Compound	Space group	Case	Theory	Result
tetragonal CoPd₄Ga₅	P4/mmm	-	MS-B86bl	magnetic moment per atom 0.09 μB/atom
tetragonal Ir₃Si	I4/mcm	ε_biax = +1.5% in the (001) plane	MS1	D(E) averaged from about 0.2 eV below to about 0.2 eV above E_F 0.573 states/eV per atom; elastic strain energy 9.896 meV atom⁻¹; average in-plane stress (tensile positive) 7.590 GPa
rhombohedral B₇N₅P₂	R3m	ε_biax = -0.75% in the (112̄0) plane	BEEF-vdW	D(E) averaged from about 0.4 eV below to about 0.4 eV above E_F 0.048 states/eV per atom
monoclinic ZnAl₂SnN₄	Pm	-	HSE06@PBE	theoretical minimum direct band gap 2.205 eV